tungsten sulfide WS4 (C2) by r2SCAN+rVV10 → formation energy -0.53 eV per atom
thallium silver mercury telluride TlAgHgTe2 (Pnma) by r2SCAN+rVV10 → volume 29.7 Å³ per atom
NaTiHg intermetallic (P4/nmm) by r2SCAN meta-GGA → volume 23.8 Å³ per atom
erbium chromium cobalt silicide ErCrCoSi2 (P4/nmm), (113) surface by r2SCAN meta-GGA → surface energy 1.84 J/m²